Calculated properties

Crystal	System	Method	Remark	Result
S substituting for Si at the coincidence interface of Si-terminated CoSi2(111) with bcc Ta(110)	one solute per 1.22 nm² of interface, lattice-matched at 5:8 surface cells with a 24.7° twist, mismatch strain of 0.5% and -1.5% taken up by Ta	r2SCAN	not checked against measurements; an idealized interface, with no sites tried inside the Ta; the conductor would break within itself first	free-surface segregation energy from a substitutional site in bulk CoSi2 (negative if bound) (solute on the Ta fracture surface) -3.14 eV
Cl substituting for Co at the coincidence interface of Si-terminated CoSi2(111) with N-terminated WC-type TaN(0001)	one solute atom per 0.86 nm², matched at 7:12 surface cells, rotated by 10.9°, TaN strained by -2.2% and -2.2%	r2SCAN	not checked against measurements; an idealized interface, with no sites tried inside the TaN; a lower structure may exist; the clean interface may be only metastable; the conductor would break within itself first; the fracture surfaces are metastable	free surface segregation energy, bulk CoSi2 substitutional site → CoSi2 fracture surface (negative when surface-bound) -4.06 eV